[DFT-r2SCAN] amorphous Ga-Zn mixed oxide with a molar Ga-to-Zn ratio of 1:1, Ga atom (bonded to 4 O; 3.63 Å from the defect) at an O vacancy holding two H (charge 0; as two H on metals; the missing O was bonded to 2 Ga and 1 Zn; nearest metals Ga at 1.7 Å, Ga at 2.9 Å, Ga at 3.1 Å, Zn at 3.6 Å and Ga at 3.7 Å) (remark: such values missed their lab check; a learned potential made the glass; includes a lasting rearrangement of the glass): C_Q (e²qQ/h) of ⁷¹Ga = 8.6 MHz, asymmetry η_Q of the quadrupole coupling tensor = 0.33